DFT results

Calculations on the etch step (*O)3SiF + HCOOH(g) → (*O)2SiF(OCHO) + *OH (HCOOH breaking the Si-O back bond) on single-silanol-terminated (101) surface of α-cristobalite SiO₂ with a hydroxyl density of 4.9 nm⁻² (supercell cross-section 1.63 nm²) with transition-state theory on r2SCAN+rVV10 (remark: this method missed its lab check on barriers) yield a log10 reaction rate (s⁻¹ per free site, from gas, 1 Torr, 25 °C) of -10.8, a log10 reaction rate (s⁻¹ per free site, from gas, 1 Torr, 250 °C) of -5.6, a log10 reaction rate (s⁻¹ per free site, from gas, 1 Torr, 600 °C) of -2.7, a log10 of the elementary-step rate constant in s⁻¹ from the adsorbed state at T = 25 °C of -10.4, a log10 of the elementary-step rate constant in s⁻¹ from the adsorbed state at T = 250 °C of -0.6 and a log10 of the elementary-step rate constant in s⁻¹ from the adsorbed state at T = 600 °C of 4.6.
Calculations on the reaction SiH3CH3(g) → SiH2CH3* + H* (dissociative adsorption) at the two atoms of the upper terrace's last dimer (bare Si and bare Si) on clean Si(001)-(2×1) terraces separated by rebonded SB steps (periodic surface cell, 4.73 nm²) with transition-state theory on r2SCAN+rVV10 (remark: this method missed its lab check on barriers; the steps were kept buckled, though a level form with spins is lower in some methods) yield a base-10 logarithm of the per-site rate (s⁻¹, per free site) of barrier crossing from the gas at 1 Torr and 400 °C of 2.9, a base-10 logarithm of the per-site rate (s⁻¹, per free site) of barrier crossing from the gas at 1 Torr and 600 °C of 2.7, a base-10 logarithm of the per-site rate (s⁻¹, per free site) of barrier crossing from the gas at 1 Torr and 800 °C of 2.6 and a base-10 logarithm of the per-site rate (s⁻¹, per free site) of barrier crossing from the gas at 1 Torr and 1000 °C of 2.6.
With transition-state theory on r2SCAN+rVV10, we obtain for the reaction SiH4(g) → SiH3* + H* (dissociative adsorption) at the two atoms of one dimer (bare Ge and bare Ge) on clean Si0.5Ge0.5(001)-2×1, strained to the lattice of Si (−2.0%) (2.36 nm² cell) (remark: this method missed its lab check on barriers; one random arrangement of the alloy) a base-10 logarithm of the per-site rate (s⁻¹, per free site) of barrier crossing from the gas at 1 Torr and 400 °C of 0.9, a base-10 logarithm of the per-site rate (s⁻¹, per free site) of barrier crossing from the gas at 1 Torr and 600 °C of 1.4, a base-10 logarithm of the per-site rate (s⁻¹, per free site) of barrier crossing from the gas at 1 Torr and 800 °C of 1.9, a base-10 logarithm of the per-site rate (s⁻¹, per free site) of barrier crossing from the gas at 1 Torr and 1000 °C of 2.2, a log10 k_ads→TS (k in s⁻¹) at 400 °C of 7.6 and a log10 k_ads→TS (k in s⁻¹) at 600 °C of 8.6.